When a free-standing (110) film of 6 cation layers cut from tetragonal (P42/nmc) Hf0.5Zr0.5O2 (indexed on a 3.6 × 3.6 × 5.2 Å cell, Hf and Zr in alternate planes, with 1 × (O replaced by 2 Cl) on each face per 26 Å² cell) is calculated with r²SCAN+rVV10 (remark: not checked against measurements; the film left that phase as it relaxed, and what it became depends on the search), the layer-averaged cation Bader charge (cation layer 1, numbered from the side with the higher vacuum level) is 2.54 e, the layer-averaged cation Bader charge (cation layer 2, numbered from the side with the higher vacuum level) is 2.66 e, the layer-averaged cation Bader charge (cation layer 3, numbered from the side with the higher vacuum level) is 2.66 e, the layer-averaged cation Bader charge (cation layer 4, numbered from the side with the higher vacuum level) is 2.66 e, the layer-averaged cation Bader charge (cation layer 5, numbered from the side with the higher vacuum level) is 2.66 e and the layer-averaged cation Bader charge (cation layer 6, numbered from the side with the higher vacuum level) is 2.55 e.